Computed values

LiBe2B4 (Immm); r²SCAN; density: 2.07 g/cm³; energy above competing phases: 227 meV/atom; cohesive energy: 4.80 eV/atom; states at Fermi level: 0.17 per eV per atom
InSbBr6 (C2); optB86b-vdW; density: 4.57 g/cm³; energy above competing phases: 5 meV/atom
CsNa2BAs2 (I4/mmm); rev-vdW-DF2; density: 3.20 g/cm³; energy above competing phases: 59 meV/atom
HgTlSb (P63/mmc); r2SCAN+rVV10; density: 10.75 g/cm³; cohesive energy: 1.84 eV/atom; states at Fermi level: 0.521 per eV per atom
CaRhIn4 (Pmma); r²SCAN; density: 7.24 g/cm³; energy above competing phases: -6 meV/atom; cohesive energy: 3.38 eV/atom; states at Fermi level: 0.21 per eV per atom
Li5Sb4 (Immm); r2SCAN+rVV10; density: 4.66 g/cm³; energy above competing phases: 55 meV/atom; cohesive energy: 2.64 eV/atom; states at Fermi level: 0.21 per eV per atom
Li11Si6As5Te22 (C2); r2SCAN+rVV10; density: 4.79 g/cm³; energy above competing phases: 61 meV/atom; cohesive energy: 3.09 eV/atom
Li2ZnSi (P6_3/mmc); r2SCAN+rVV10; density: 2.88 g/cm³; energy above competing phases: -38 meV/atom; cohesive energy: 2.74 eV/atom; states at Fermi level: 0.09 per eV per atom
TaNbO4Cl2 (P2_1/m); r2SCAN+rVV10; density: 5.38 g/cm³; energy above competing phases: 20 meV/atom; cohesive energy: 6.24 eV/atom
NaLiS (P6_3/mmc); r²SCAN; density: 1.95 g/cm³; cohesive energy: 3.22 eV/atom
BaTaVO6 (Pc); r²SCAN; density: 6.52 g/cm³; energy above competing phases: 51 meV/atom; cohesive energy: 6.55 eV/atom
spinel-type lithium orthomolybdate; r²SCAN; density: 3.88 g/cm³; energy above competing phases: 15 meV/atom; cohesive energy: 5.19 eV/atom [experimental value: Li2MoO4 (R-3): density = 3.03 g/cm³ (single crystal)]
α-BaSn(PO4)2; LDA; density: 4.55 g/cm³ [experimental value: density = 4.369 g/cm³ (single crystal, 298 K, X-ray density, single-crystal X-ray diffraction)]
chalcopyrite MgSiSb2; r²SCAN; density: 4.07 g/cm³; energy above competing phases: 95 meV/atom; cohesive energy: 2.99 eV/atom
LiSi7S (P-3m1); r2SCAN+rVV10; density: 2.24 g/cm³; energy above competing phases: 34 meV/atom; cohesive energy: 4.57 eV/atom
CaHf(BO3)2 (R-3); r²SCAN; density: 4.97 g/cm³; energy above competing phases: -2 meV/atom; cohesive energy: 6.98 eV/atom